With r2SCAN + transition-state theory, we obtain for an O vacancy in amorphous In-Zn oxide (In:Zn = 5:1) (mean over samples) (remark: a learned potential made the glass; not checked against measurements) a log10 of the defect diffusion coefficient in cm²/s at 100 °C, with the Fermi level at the CBM and trapping at charge 0 of -16.9, a log10 of the defect diffusion coefficient in cm²/s at 200 °C, with the Fermi level at the CBM and trapping at charge 0 of -13.6, a log10 of the defect diffusion coefficient in cm²/s at 300 °C, with the Fermi level at the CBM and trapping at charge 0 of -11.5 and a log10 of the defect diffusion coefficient in cm²/s at 400 °C, with the Fermi level at the CBM and trapping at charge 0 of -10.0.
With HSE06 (relaxed in HSE06) + transition-state theory with r2SCAN prefactors, we obtain for an O vacancy in amorphous In-Ga-Zn oxide (In:Ga:Zn = 3:1:1) (mean over samples) (remark: a learned potential made the glass; not checked against measurements) a log10 of the defect diffusion coefficient in cm²/s at 100 °C, with the Fermi level at the CBM and trapping at charge 0 of -19.1, a log10 of the defect diffusion coefficient in cm²/s at 200 °C, with the Fermi level at the CBM and trapping at charge 0 of -15.3, a log10 of the defect diffusion coefficient in cm²/s at 300 °C, with the Fermi level at the CBM and trapping at charge 0 of -12.9 and a log10 of the defect diffusion coefficient in cm²/s at 400 °C, with the Fermi level at the CBM and trapping at charge 0 of -11.2.
With DD-PBE0 + transition-state theory with r2SCAN prefactors, we obtain for a-Ga-Zn-O (Ga:Zn = 1:5) containing an H_i defect (structure 5, 150 atoms per cell) (remark: a learned potential made the glass; the activation energy is too high, to judge by measurements) a base-10 logarithm of the defect diffusivity in cm²/s at 100 °C in the +1 charge state of -18.5, a base-10 logarithm of the defect diffusivity in cm²/s at 200 °C in the +1 charge state of -14.6, a base-10 logarithm of the defect diffusivity in cm²/s at 300 °C in the +1 charge state of -12.0 and a base-10 logarithm of the defect diffusivity in cm²/s at 400 °C in the +1 charge state of -10.3.
With DD-PBE0 + transition-state theory with r2SCAN prefactors, we obtain for interstitial H in amorphous In-Ga-Zn oxide (In:Ga:Zn = 1:2:1) (171-atom sample no. 2) (remark: a learned potential made the glass; the activation energy is too high, to judge by measurements) a base-10 logarithm of the defect diffusivity in cm²/s at 100 °C in the +1 charge state of -19.7, a base-10 logarithm of the defect diffusivity in cm²/s at 200 °C in the +1 charge state of -15.9, a base-10 logarithm of the defect diffusivity in cm²/s at 300 °C in the +1 charge state of -13.4 and a base-10 logarithm of the defect diffusivity in cm²/s at 400 °C in the +1 charge state of -11.7.
Calculations on O vacancy in amorphous In–Ga–Zn–O with a cation ratio In:Ga:Zn of 5:1:6 (structure 4, 162 atoms per cell) with r2SCAN + transition-state theory (remark: a learned potential made the glass; not checked against measurements) yield a base-10 logarithm of the defect diffusivity in cm²/s at 100 °C in the +2 charge state of -19.0, a base-10 logarithm of the defect diffusivity in cm²/s at 200 °C in the +2 charge state of -15.2, a base-10 logarithm of the defect diffusivity in cm²/s at 300 °C in the +2 charge state of -12.7 and a base-10 logarithm of the defect diffusivity in cm²/s at 400 °C in the +2 charge state of -10.9.
Calculations on O vacancy in amorphous In–Ga–Zn–O with a cation ratio In:Ga:Zn of 10:1:1 (structure 5, 177 atoms per cell) with HSE06 + transition-state theory with r2SCAN prefactors (remark: a learned potential made the glass; not checked against measurements) yield a base-10 logarithm of the defect diffusivity in cm²/s at 100 °C in the +2 charge state of -18.7, a base-10 logarithm of the defect diffusivity in cm²/s at 200 °C in the +2 charge state of -15.4, a base-10 logarithm of the defect diffusivity in cm²/s at 300 °C in the +2 charge state of -13.3 and a base-10 logarithm of the defect diffusivity in cm²/s at 400 °C in the +2 charge state of -11.8.
Calculations on O-vacancy defect in an a-Ga-Zn-O film composition of Ga:Zn = 1:1 (atomic) (mean across samples) with HSE06 (relaxed in HSE06) + transition-state theory with r2SCAN prefactors (remark: a learned potential made the glass; not checked against measurements) yield a base-10 logarithm of the defect diffusivity in cm²/s at 100 °C in the +2 charge state of -25.0, a base-10 logarithm of the defect diffusivity in cm²/s at 200 °C in the +2 charge state of -19.9, a base-10 logarithm of the defect diffusivity in cm²/s at 300 °C in the +2 charge state of -16.6 and a base-10 logarithm of the defect diffusivity in cm²/s at 400 °C in the +2 charge state of -14.3.
Calculations on an O vacancy in amorphous In-Ga-Zn oxide (In:Ga:Zn = 1:3:2) (168-atom sample no. 2) with HSE06 (relaxed in HSE06) + transition-state theory with r2SCAN prefactors (remark: a learned potential made the glass; not checked against measurements) yield a base-10 logarithm of the defect diffusivity in cm²/s at 100 °C in the +2 charge state of -27.4, a base-10 logarithm of the defect diffusivity in cm²/s at 200 °C in the +2 charge state of -21.7, a base-10 logarithm of the defect diffusivity in cm²/s at 300 °C in the +2 charge state of -18.1 and a base-10 logarithm of the defect diffusivity in cm²/s at 400 °C in the +2 charge state of -15.5.
Calculations on O vacancy in amorphous In–Ga–Zn–O with a cation ratio In:Ga:Zn of 3:2:1 (structure 5, 174 atoms per cell) with HSE06 + transition-state theory with r2SCAN prefactors (remark: a learned potential made the glass; not checked against measurements) yield a log10 of the defect diffusion coefficient in cm²/s at 100 °C, with the Fermi level at the CBM and trapping at charge 0 of -19.0, a log10 of the defect diffusion coefficient in cm²/s at 200 °C, with the Fermi level at the CBM and trapping at charge 0 of -15.2, a log10 of the defect diffusion coefficient in cm²/s at 300 °C, with the Fermi level at the CBM and trapping at charge 0 of -12.7 and a log10 of the defect diffusion coefficient in cm²/s at 400 °C, with the Fermi level at the CBM and trapping at charge 0 of -11.0.
With DD-PBE0 + transition-state theory with r2SCAN prefactors, we obtain for an O vacancy in amorphous Ga-Zn oxide (Ga:Zn = 2:1) (168-atom sample no. 8) (remark: a learned potential made the glass; not checked against measurements; corrected for the glass's own relaxation) a base-10 logarithm of the defect diffusivity in cm²/s at 100 °C in the +2 charge state of -21.9, a base-10 logarithm of the defect diffusivity in cm²/s at 200 °C in the +2 charge state of -17.7, a base-10 logarithm of the defect diffusivity in cm²/s at 300 °C in the +2 charge state of -15.0 and a base-10 logarithm of the defect diffusivity in cm²/s at 400 °C in the +2 charge state of -13.2.
With HSE06 + transition-state theory with r2SCAN prefactors, we obtain for H interstitial defect in a low-density amorphous InGaZnO4 network (5.24 g cm⁻³) (structure 2, 168 atoms per cell) (remark: a learned potential made the glass; the activation energy is too high, to judge by measurements) a base-10 logarithm of the defect diffusivity in cm²/s at 100 °C in the +1 charge state of -16.0, a base-10 logarithm of the defect diffusivity in cm²/s at 200 °C in the +1 charge state of -13.2, a base-10 logarithm of the defect diffusivity in cm²/s at 300 °C in the +1 charge state of -11.3 and a base-10 logarithm of the defect diffusivity in cm²/s at 400 °C in the +1 charge state of -10.0.
Calculations on interstitial H in amorphous Ga-Zn oxide (Ga:Zn = 5:1) (174-atom sample no. 7) with DD-PBE0 + transition-state theory with r2SCAN prefactors (remark: a learned potential made the glass; the activation energy is too high, to judge by measurements) yield a log10 of the defect diffusion coefficient in cm²/s at 100 °C, with the Fermi level at the CBM and trapping at charge -1 of -27.7, a log10 of the defect diffusion coefficient in cm²/s at 200 °C, with the Fermi level at the CBM and trapping at charge -1 of -22.1, a log10 of the defect diffusion coefficient in cm²/s at 300 °C, with the Fermi level at the CBM and trapping at charge -1 of -18.5 and a log10 of the defect diffusion coefficient in cm²/s at 400 °C, with the Fermi level at the CBM and trapping at charge -1 of -15.9.
With r2SCAN + transition-state theory, we obtain for O-vacancy defect in an a-Ga-Zn-O film composition of Ga:Zn = 1:2 (atomic) (structure 5, 156 atoms per cell) (remark: a learned potential made the glass; not checked against measurements) a base-10 logarithm of the defect diffusivity in cm²/s at 100 °C in the +2 charge state of -19.7, a base-10 logarithm of the defect diffusivity in cm²/s at 200 °C in the +2 charge state of -15.4, a base-10 logarithm of the defect diffusivity in cm²/s at 300 °C in the +2 charge state of -12.7 and a base-10 logarithm of the defect diffusivity in cm²/s at 400 °C in the +2 charge state of -10.8.
Calculations on interstitial H in amorphous In-W oxide (In:W = 14:1) (156-atom sample no. 1) with r2SCAN + transition-state theory (remark: a learned potential made the glass; the activation energy is too high, to judge by measurements) yield a base-10 logarithm of the defect diffusivity in cm²/s at 100 °C in the +1 charge state of -19.5, a base-10 logarithm of the defect diffusivity in cm²/s at 200 °C in the +1 charge state of -15.7, a base-10 logarithm of the defect diffusivity in cm²/s at 300 °C in the +1 charge state of -13.3 and a base-10 logarithm of the defect diffusivity in cm²/s at 400 °C in the +1 charge state of -11.5.
Calculations on an O vacancy in amorphous In-Ga oxide (In:Ga = 1:5) (180-atom sample no. 5) with HSE06 (relaxed in HSE06) + transition-state theory with r2SCAN prefactors (remark: a learned potential made the glass; not checked against measurements) yield a base-10 logarithm of the defect diffusivity in cm²/s at 100 °C in the +2 charge state of -21.3, a base-10 logarithm of the defect diffusivity in cm²/s at 200 °C in the +2 charge state of -17.0, a base-10 logarithm of the defect diffusivity in cm²/s at 300 °C in the +2 charge state of -14.3 and a base-10 logarithm of the defect diffusivity in cm²/s at 400 °C in the +2 charge state of -12.4.
With HISS + transition-state theory with r2SCAN prefactors, we obtain for O-vacancy defect in an a-In-Ga-O film composition of In:Ga = 1:2 (atomic) (structure 8, 180 atoms per cell) (remark: a learned potential made the glass; not checked against measurements; corrected for the glass's own relaxation; a lower path may be missing) a log10 of the defect diffusion coefficient in cm²/s at 100 °C, with the Fermi level at the CBM and trapping at charge 0 of -34.2, a log10 of the defect diffusion coefficient in cm²/s at 200 °C, with the Fermi level at the CBM and trapping at charge 0 of -27.1, a log10 of the defect diffusion coefficient in cm²/s at 300 °C, with the Fermi level at the CBM and trapping at charge 0 of -22.5 and a log10 of the defect diffusion coefficient in cm²/s at 400 °C, with the Fermi level at the CBM and trapping at charge 0 of -19.2.
With HSE06 + transition-state theory with r2SCAN prefactors, we obtain for an O vacancy in amorphous In-Ga-Zn oxide (In:Ga:Zn = 2:1:2) (161-atom sample no. 2) (remark: a learned potential made the glass; not checked against measurements) a base-10 logarithm of the defect diffusivity in cm²/s at 100 °C in the +2 charge state of -19.8, a base-10 logarithm of the defect diffusivity in cm²/s at 200 °C in the +2 charge state of -15.9, a base-10 logarithm of the defect diffusivity in cm²/s at 300 °C in the +2 charge state of -13.3 and a base-10 logarithm of the defect diffusivity in cm²/s at 400 °C in the +2 charge state of -11.6.
Calculations on interstitial H in amorphous In-Ga oxide (In:Ga = 1:1) (180-atom sample no. 4) with HSE06 + transition-state theory with r2SCAN prefactors (remark: a learned potential made the glass; the activation energy is too high, to judge by measurements) yield a log10 of the defect diffusion coefficient in cm²/s at 100 °C, with the Fermi level at the CBM and trapping at charge -1 of -18.6, a log10 of the defect diffusion coefficient in cm²/s at 200 °C, with the Fermi level at the CBM and trapping at charge -1 of -14.9, a log10 of the defect diffusion coefficient in cm²/s at 300 °C, with the Fermi level at the CBM and trapping at charge -1 of -12.5 and a log10 of the defect diffusion coefficient in cm²/s at 400 °C, with the Fermi level at the CBM and trapping at charge -1 of -10.8.
With HSE06 + transition-state theory with r2SCAN prefactors, we obtain for O vacancy in amorphous In–Ga–Zn–O with a cation ratio In:Ga:Zn of 1:3:6 (structure 8, 154 atoms per cell) (remark: a learned potential made the glass; not checked against measurements) a log10 of the defect diffusion coefficient in cm²/s at 100 °C, with the Fermi level at the CBM and trapping at charge 0 of -16.7, a log10 of the defect diffusion coefficient in cm²/s at 200 °C, with the Fermi level at the CBM and trapping at charge 0 of -13.6, a log10 of the defect diffusion coefficient in cm²/s at 300 °C, with the Fermi level at the CBM and trapping at charge 0 of -11.5 and a log10 of the defect diffusion coefficient in cm²/s at 400 °C, with the Fermi level at the CBM and trapping at charge 0 of -10.0.
Calculations on a-In-Ga-Zn-O (In:Ga:Zn = 1:4:1) containing an H_i defect (structure 7, 174 atoms per cell) with HSE06 + transition-state theory with r2SCAN prefactors (remark: a learned potential made the glass; the activation energy is too high, to judge by measurements) yield a log10 of the defect diffusion coefficient in cm²/s at 100 °C, with the Fermi level at the CBM and trapping at charge -1 of -18.7, a log10 of the defect diffusion coefficient in cm²/s at 200 °C, with the Fermi level at the CBM and trapping at charge -1 of -15.2, a log10 of the defect diffusion coefficient in cm²/s at 300 °C, with the Fermi level at the CBM and trapping at charge -1 of -12.9 and a log10 of the defect diffusion coefficient in cm²/s at 400 °C, with the Fermi level at the CBM and trapping at charge -1 of -11.3.
With HSE06 (relaxed in HSE06) + transition-state theory with r2SCAN prefactors, we obtain for a-In-Ga-Zn-O (In:Ga:Zn = 3:1:2) containing an H_i defect (structure 5, 168 atoms per cell) (remark: a learned potential made the glass; the activation energy is too high, to judge by measurements; the highest saddle's energy is only estimated) a base-10 logarithm of the defect diffusivity in cm²/s at 100 °C in the +1 charge state of -16.6, a base-10 logarithm of the defect diffusivity in cm²/s at 200 °C in the +1 charge state of -13.4, a base-10 logarithm of the defect diffusivity in cm²/s at 300 °C in the +1 charge state of -11.3 and a base-10 logarithm of the defect diffusivity in cm²/s at 400 °C in the +1 charge state of -9.8.
With HSE06 (relaxed in HSE06) + transition-state theory with r2SCAN prefactors, we obtain for O-vacancy defect in an a-In-Zn-O film composition of In:Zn = 1:1 (atomic) (structure 4, 162 atoms per cell) (remark: a learned potential made the glass; not checked against measurements; the highest saddle's energy is only estimated) a log10 of the defect diffusion coefficient in cm²/s at 400 °C, with the Fermi level at the CBM and trapping at charge 0 of -12.0.
With HSE06 (relaxed in HSE06) + transition-state theory with r2SCAN prefactors, we obtain for a-In-Ga-Zn-O (In:Ga:Zn = 2:3:1) containing an H_i defect (structure 3, 174 atoms per cell) (remark: a learned potential made the glass; the activation energy is too high, to judge by measurements) a log10 of the defect diffusion coefficient in cm²/s at 100 °C, with the Fermi level at the CBM and trapping at charge -1 of -16.9, a log10 of the defect diffusion coefficient in cm²/s at 200 °C, with the Fermi level at the CBM and trapping at charge -1 of -13.8, a log10 of the defect diffusion coefficient in cm²/s at 300 °C, with the Fermi level at the CBM and trapping at charge -1 of -11.7 and a log10 of the defect diffusion coefficient in cm²/s at 400 °C, with the Fermi level at the CBM and trapping at charge -1 of -10.2.
With r2SCAN + transition-state theory, we obtain for a-In-Ga-Zn-O (In:Ga:Zn = 2:1:3) containing an H_i defect (mean across samples) (remark: a learned potential made the glass; the activation energy is too high, to judge by measurements) a base-10 logarithm of the defect diffusivity in cm²/s at 100 °C in the +1 charge state of -18.3, a base-10 logarithm of the defect diffusivity in cm²/s at 200 °C in the +1 charge state of -14.7, a base-10 logarithm of the defect diffusivity in cm²/s at 300 °C in the +1 charge state of -12.4 and a base-10 logarithm of the defect diffusivity in cm²/s at 400 °C in the +1 charge state of -10.8.
With HSE06 + transition-state theory with r2SCAN prefactors, we obtain for O-vacancy defect in an a-In-Zn-O film composition of In:Zn = 1:3 (atomic) (structure 3, 153 atoms per cell) (remark: a learned potential made the glass; not checked against measurements; the highest saddle's energy is only estimated) a base-10 logarithm of the defect diffusivity in cm²/s at 100 °C in the +2 charge state of -23.6, a base-10 logarithm of the defect diffusivity in cm²/s at 200 °C in the +2 charge state of -18.9, a base-10 logarithm of the defect diffusivity in cm²/s at 300 °C in the +2 charge state of -15.9 and a base-10 logarithm of the defect diffusivity in cm²/s at 400 °C in the +2 charge state of -13.7.
Calculations on an O vacancy in amorphous Ga2O3 (mean over samples) with HISS + transition-state theory with r2SCAN prefactors (remark: a learned potential made the glass; not checked against measurements) yield a log10 of the defect diffusion coefficient in cm²/s at 100 °C, with the Fermi level at the CBM and trapping at charge 0 of -43.7, a log10 of the defect diffusion coefficient in cm²/s at 200 °C, with the Fermi level at the CBM and trapping at charge 0 of -34.6, a log10 of the defect diffusion coefficient in cm²/s at 300 °C, with the Fermi level at the CBM and trapping at charge 0 of -28.7 and a log10 of the defect diffusion coefficient in cm²/s at 400 °C, with the Fermi level at the CBM and trapping at charge 0 of -24.5.
Calculations on a-In-Ga-Zn-O (In:Ga:Zn = 2:1:1) containing an H_i defect (structure 2, 171 atoms per cell) with HSE06 + transition-state theory with r2SCAN prefactors (remark: a learned potential made the glass; the activation energy is too high, to judge by measurements) yield a base-10 logarithm of the defect diffusivity in cm²/s at 100 °C in the +1 charge state of -17.5, a base-10 logarithm of the defect diffusivity in cm²/s at 200 °C in the +1 charge state of -14.2, a base-10 logarithm of the defect diffusivity in cm²/s at 300 °C in the +1 charge state of -12.0 and a base-10 logarithm of the defect diffusivity in cm²/s at 400 °C in the +1 charge state of -10.5.
Calculations on a-In-Ga-Zn-O (In:Ga:Zn = 4:2:3) containing an H_i defect (mean across samples) with DD-PBE0 + transition-state theory with r2SCAN prefactors (remark: a learned potential made the glass; the activation energy is too high, to judge by measurements) yield a base-10 logarithm of the defect diffusivity in cm²/s at 100 °C in the +1 charge state of -20.2, a base-10 logarithm of the defect diffusivity in cm²/s at 200 °C in the +1 charge state of -16.1, a base-10 logarithm of the defect diffusivity in cm²/s at 300 °C in the +1 charge state of -13.4 and a base-10 logarithm of the defect diffusivity in cm²/s at 400 °C in the +1 charge state of -11.5.
With r2SCAN + transition-state theory, we obtain for a-In-Ga-Zn-O (In:Ga:Zn = 4:1:1) containing an H_i defect (structure 6, 174 atoms per cell) (remark: a learned potential made the glass; the activation energy is too high, to judge by measurements) a base-10 logarithm of the defect diffusivity in cm²/s at 100 °C in the +1 charge state of -19.2, a base-10 logarithm of the defect diffusivity in cm²/s at 200 °C in the +1 charge state of -15.2, a base-10 logarithm of the defect diffusivity in cm²/s at 300 °C in the +1 charge state of -12.7 and a base-10 logarithm of the defect diffusivity in cm²/s at 400 °C in the +1 charge state of -10.9.
Calculations on O-vacancy defect in an a-In-Ga-O film composition of In:Ga = 2:1 (atomic) (structure 1, 180 atoms per cell) with HISS + transition-state theory with r2SCAN prefactors (remark: a learned potential made the glass; not checked against measurements) yield a base-10 logarithm of the defect diffusivity in cm²/s at 100 °C in the +2 charge state of -19.6, a base-10 logarithm of the defect diffusivity in cm²/s at 200 °C in the +2 charge state of -15.6, a base-10 logarithm of the defect diffusivity in cm²/s at 300 °C in the +2 charge state of -13.0 and a base-10 logarithm of the defect diffusivity in cm²/s at 400 °C in the +2 charge state of -11.2.
Calculations on a-In-Ga-Zn-O (In:Ga:Zn = 1:1:2) containing an H_i defect (structure 8, 162 atoms per cell) with HSE06 + transition-state theory with r2SCAN prefactors (remark: a learned potential made the glass; the activation energy is too high, to judge by measurements) yield a log10 of the defect diffusion coefficient in cm²/s at 100 °C, with the Fermi level at the CBM and trapping at charge -1 of -16.3, a log10 of the defect diffusion coefficient in cm²/s at 200 °C, with the Fermi level at the CBM and trapping at charge -1 of -13.2, a log10 of the defect diffusion coefficient in cm²/s at 300 °C, with the Fermi level at the CBM and trapping at charge -1 of -11.3 and a log10 of the defect diffusion coefficient in cm²/s at 400 °C, with the Fermi level at the CBM and trapping at charge -1 of -9.9.